DFT results

1. w-AlN, boron on the aluminum site next to a nitrogen monovacancy (B$_{\mathrm{Al}}$–V$_{\mathrm{N}}$), charge 0, Cs symmetry: HSE06 at r2SCAN's lattice mean distance from B to 3 N neighbours (for the defect's B) 1.616 Å